Compound; Space group; Theory; Remark; Result; measured
cubic LiCoCr4O8; No. 216; r²SCAN+U; -; atomic volume 10.1 Å³ per atom; -
triclinic Na2MnF5; No. 2; a learned potential, which relaxed it where DFT didn't; -; "volume from machine-learning force field relaxation without DFT refinement 12.94 Å³ per atom; formation energy of the structure optimised solely with a machine-learnt potential -2.871 eV per atom; ML-predicted energy above hull at the ML-relaxed geometry 62 meV/atom"; -
orthorhombic Gd3Ni3IrGa2; No. 74; r2SCAN meta-GGA; -; "crystallographic density Dx 10.63 g cm⁻³; energy above the lowest-energy combination of other phases 79 meV/atom; cohesive energy 4.86 eV per atom; electronic DOS g(EF) 0.68 per eV per atom"; -
Cs2IrOCl5; Cmcm; a test of r²SCAN+rVV10's magnetic order (no splitting calculated); -; average altermagnetic splitting ⟨ΔE⟩ from HSE06 0.000 eV; -
trigonal SrCd2As2; No. 164; r²SCAN+rVV10; -; heat of formation -0.78 eV per atom; -
Pt4AlSi; P4/nmm; DFT (PBEsol); -; "crystallographic density Dx 14.91 g cm⁻³; electronic DOS g(EF) 0.17 per eV per atom"; -
Pb2Y2O7; Fd-3m; r2SCAN meta-GGA; -; net magnetic moment μ 0.00 μB per atom; -
Na2S; Cmce; r2SCAN meta-GGA; -; "crystallographic density Dx 1.97 g cm⁻³; energy above the lowest-energy combination of other phases 80 meV/atom; cohesive energy 2.90 eV per atom"; "Na2S (Fm-3m): cohesive energy = 2.94 eV per atom (heats of formation); Na2S (cubic, Fm-3m): density = 1.856 g/cm³ (287 K)"
hexagonal NbBr2Cl3; No. 194; HSE06 hybrid DFT; -; computed smallest direct band-gap energy Eg,dir 3.14 eV; -
tetragonal FeRh2O6; No. 136; r2SCAN meta-GGA; -; "maximum on-site magnetic moment 1.43 Bohr magnetons; magnetization 0.03 T; spin polarization ratio at the Fermi energy (absolute value) 4 %; energy advantage of parallel spin alignment over the best alternative arrangement 4.2 meV per magnetic atom"; -
monoclinic Na3MgNi4O8; No. 12; r2SCAN meta-GGA; the magnetic order is undecided; "maximum on-site magnetic moment 1.64 Bohr magnetons; magnetization 0.38 T; energy advantage of parallel spin alignment over the best alternative arrangement 0.0 meV per magnetic atom"; -
tetragonal RuReO4; No. 109; r2SCAN meta-GGA; -; "crystallographic density Dx 9.08 g cm⁻³; energy above the lowest-energy combination of other phases 85 meV/atom; cohesive energy 5.59 eV per atom; electronic DOS g(EF) 0.53 per eV per atom"; -